First-principles data

| Formula | Symmetry | Method | net magnetization [Bohr magnetons per atom] |
|---|---|---|---|
| Zr5Ir3B | P63/mcm | DFT (r2SCAN) | 0.0 |
| Cs3Ta2Te6 | Amm2 | DFT (r2SCAN) | 0.0 |
| La2NiZrO6 | P21/c | DFT-PBE | 0.0 |
| KMnO2 | C2/m | DFT-PBEsol | 0.0 |
| MgBe2TeO6 | R-3 | DFT (r2SCAN) | 0.0 |
| TlMo2F7 | I4/mmm | DFT (r2SCAN) | 0.0 |
| Sr2HfZrO6 | Fm-3m | r2SCANh | 0.0 |
| RbMgBr3 | P63/mmc | r2SCAN+rVV10 | 0.0 |